First-principles data

r²SCAN predicts that CoNiSi (Pnma) (at 20 GPa) has a density of electronic states g(E) within roughly 0.4 eV on either side of the Fermi level of 0.702 states/eV per atom. MACE-MPA-0 (machine-learned potential) predicts that MoAl₂ (P6₄22) has a V/N of 15.3 Å³/atom.